HSE06 hybrid DFT gives monoclinic K2SbB3O8 [P21/c, no. 14] a calculated E_gap of 5.79 eV.

r2SCAN meta-GGA predicts that orthorhombic TiCoB [Pnma, no. 62] has a calculated E_gap of 0.00 eV.

HSE06 hybrid DFT gives tetragonal K4UO2(PO4)2 [P42/nmc, no. 137] a calculated E_gap of 4.14 eV.

HSE06 hybrid DFT predicts that monoclinic Sr2PbCdCl8 [P2/m, no. 10] has a calculated E_gap of 4.88 eV.

HSE06 hybrid DFT gives rhombohedral BaGa2As2O7 [R32, no. 155] a calculated E_gap of 5.41 eV.

HSE06 hybrid DFT predicts that orthorhombic Sr3SnH2 [Cmcm, no. 63] has a calculated E_gap of 0.56 eV.

HSE06 hybrid DFT predicts that orthorhombic Bi2Ga2Cr2O9 [Pbam, no. 55] has a calculated E_gap of 3.10 eV.

HSE06 hybrid DFT gives rhombohedral Ba2MgB2S6 [R-3m, no. 166] a calculated E_gap of 1.59 eV.

HSE06 hybrid DFT gives trigonal CaYInCl6 [P-31c, no. 163] a calculated E_gap of 4.42 eV.

HSE06 hybrid DFT predicts that monoclinic SrMg2Sn4 [C2/c, no. 15] has a calculated E_gap of 0.00 eV.

r2SCAN meta-GGA gives tetragonal CeCoSiN [P4/nmm, no. 129] a calculated E_gap of 0.00 eV.

r2SCAN meta-GGA predicts that tetragonal Mg2RhSi2 [P4/mbm, no. 127] has a calculated E_gap of 0.00 eV.

r2SCAN+rVV10 predicts that tetragonal K4TlI5 [I4/mmm, no. 139] has a calculated E_gap of 3.00 eV.

HSE06 hybrid DFT predicts that monoclinic Y2Ag5F12 [C2/m, no. 12] has a calculated E_gap of 1.96 eV.

r2SCAN meta-GGA gives Sc4ZrRu5 [P4/mmm] a calculated E_gap of 0.00 eV.

HSE06 hybrid DFT predicts that tetragonal SrHCl [P4/nmm, no. 129] has a calculated E_gap of 5.08 eV.